Calculated properties

## Al at the Σ9 (114)[1-10] symmetric tilt grain boundary in fcc Ir, substituting for Ir, 0.8 solute atoms per nm²
PBEsol + Landauer transport results
remark: the same calculation in r2SCAN missed its lab check on pure metals' clean boundaries; a lower structure may exist; may not be converged
impurity-induced excess boundary resistance (resistance × area): 0.026 fΩ m²
area-normalized resistance: 0.569 fΩ m²
mean electron reflectivity: 54.0 %
Landauer conductance divided by cross-sectional area: 0.9488 ×10¹⁵ S/m²

## the reaction 10 Ti(CH3)Cl3(g) + Si2Cl6(g) + 5 H2(g) → TiSi2(s) + 9 TiCl4(g) + 10 CH4(g)
CCSD(T) with measured sublimation enthalpies and rev-vdW-DF2's formation energy of the solid results
reaction enthalpy at 298 K: -9.69 eV

## gaseous Rh(CH2CHCHCH2)(CH3CH2O)
ωB97X-D3(BJ) results
magnitude of the dipole moment: 2.28 D

## B3 aluminum antimonide, Rh_Al
r²SCAN+rVV10 with HSE06 band edges results
remark: spin-orbit coupling matters here, and is left out; less sure for a partly filled d or f shell; a charge may not be stable
trap level E_t − E_v (2+/+): 0.10 eV
trap depth E_c − E_t (2+/+): 1.65 eV

## the reaction Rh(CH3C(O)CHC(CH2)O)(CO)2* → Rh(CO)2* + CH3C(O)CHC(CH2)O* on Rh(100)
r²SCAN+rVV10//rev-vdW-DF2 results
remark: the same calculation in rev-vdW-DF2 missed its lab check
activation barrier relative to the adsorbed reactant: 0.46 eV

## bixbyite In2O3 in Ia-3, vacancy of In next to a vacancy of O, on the In site with 6 O neighbours at a mean 2.19 Å, net spin 2 μB at charge +3 and 1 μB at charge +2
r²SCAN + one-dimensional multiphonon theory with HSE06 coupling results
remark: the same atoms are lower as another defect; one charge would lose its carrier to a band; from an extrapolated curve; other routes probably dominate; such values missed their lab check badly, and real capture can be far faster
electron trapping cross-section at 300 K, direct multiphonon mechanism, trap charge +3 before capture: 1.6e-19 cm²

## 4H-SiC in P63mc, O on C's site next to interstitial H, on the hexagonal site of C, net spin 0 μB at charge +3 and 1 μB at charge +2
r2SCAN results
remark: one charge is never the lowest (negative U); the pair isn't bound at some charges; such values missed their lab check
lattice relaxation energy in charge state +3, starting from the relaxed structure of charge state +2: 0.91 eV
lattice relaxation energy in charge state +2, starting from the relaxed structure of charge state +3: 0.70 eV

## hexagonal lanthanum(III) oxide, C_O, net magnetization 1 μB (q = +1), 2 μB (q = 0), metastable geometry for q = 0
HSE06 results
remark: one charge is never the lowest (negative U); from an extrapolated curve; such values missed their lab check
lattice relaxation energy in charge state 0, starting from the relaxed structure of charge state +1: 1.10 eV
S_HR in charge state 0, from the geometry of charge state +1: 46

## wurtzite gallium(III) nitride, V_N–P_N complex, total spin moment of 1 μB in the 0 charge state and 0 μB in the -1 charge state
HSE06 results
remark: such values missed their lab check
emission bandwidth at 0 K for hole capture by a center of charge -1: 0.39 eV

## amorphous In-Ga-Zn-O (In:Ga:Zn = 1:2:1), Ga atom (bonded to 4 O; 4.00 Å from the defect) at interstitial H (charge -1; as a hydroxyl; nearest metals Ga at 2.3 Å, Ga at 2.4 Å, In at 2.5 Å, Ga at 2.6 Å and In at 2.9 Å)
HSE06 on r²SCAN geometries results
remark: such values missed their lab check; a learned potential made the glass; metals trap two of the electrons, and in HSE06 such forms are almost never as stable as charge +1; includes a lasting rearrangement of the glass
gallium-71 quadrupolar coupling C_Q: 13.4 MHz

## ZrO2 in the polar orthorhombic Pca2_1 phase, epitaxial constraint: polar phase (011), biaxial strain +3%, orientation chosen by lowest energy for this phase
r²SCAN+rVV10 results
remark: not checked against measurements
calculated VBM–CBM gap: 4.4 eV

## amorphous InZnO_x (In/Zn = 1/5), Zn atom (with a share of the trapped electrons; neighbours O at 1.93, 2.00 and 2.05 Å; nearest metal Zn at 2.43 Å; 4.16 Å from the defect) at interstitial H (charge -1; as a hydroxyl; nearest metals Zn at 2.4 Å, Zn at 2.4 Å, Zn at 2.5 Å, Zn at 2.6 Å and Zn at 2.6 Å)
r²SCAN ΔSCF results
remark: not checked against measurements; a learned potential made the glass; it may ionize in a larger cell; metals trap two of the electrons, and in HSE06 such forms are almost never as stable as charge +1; includes a lasting rearrangement of the glass; without the cell's charged background, about 0.2 eV higher per unit of positive charge
Zn 2p core-level binding energy shift relative to the Zn average in the defect-free film: -0.21 eV

## Aurivillius-phase SrBi2Ta2O9 in Cmc21, interstitial N
r2SCAN results
remark: a lower state may be missing; the spin is unsure
number of unpaired spins in charge state +5: 0.0
number of unpaired spins in charge state +3: 0.0
number of unpaired spins in charge state 0: 1
number of unpaired spins in charge state -1: 0.0
number of unpaired spins in charge state -3: 0.0
N local moment for q = 0 (PAW sphere): 0.38 Bohr magnetons

## a 4-atom Ti cluster on bare Si(100), with buckled dimers (p(2×2)), lowest form found, unreacted with the surface
HSE06+D3(BJ)//r²SCAN+rVV10 results
remark: the same calculation in r2SCAN+rVV10 missed its lab check; may include a change of the surface itself; an atom lies within the surface; the intact adatom is only metastable; a much lower form may have been missed; the flat form isn't level
binding energy per atom relative to isolated adatoms (positive = bound): 0.19 eV

## [In(C4H4O6)(OH)(H2O)4] in water, octahedral, singlet, ligand bound by 1 carboxyl O, protonated at alcohol O ×2; ligand, in any protonation state: L-tartrate
ωB97M-V/SMD//B3LYP-D4 with 12 explicit outer waters results
net IAO charge on the outer-sphere waters: 0.04 e

## amorphous In-Ga oxide (In:Ga = 1:5), O atom (neighbours Ga at 1.78 Å (which has 3 O), In at 2.05 Å (5 O), In at 2.14 Å (6 O); 3.09 Å from the defect) at an O vacancy (charge +1; the missing O was bonded to 3 Ga; nearest metals Ga at 1.9 Å, Ga at 2.0 Å, Ga at 2.4 Å, Ga at 2.9 Å and In at 3.7 Å)
r2SCAN results
remark: not checked against measurements; a learned potential made the glass; this form is never the stable one in HSE06
Fermi contact coupling A_iso of ¹⁷O: -25.9 MHz
principal ¹⁷O HFCC (smallest in magnitude): -16.8 MHz
intermediate-magnitude principal value of the ¹⁷O hyperfine tensor: -17.2 MHz
principal ¹⁷O hyperfine coupling constant of largest magnitude: -43.6 MHz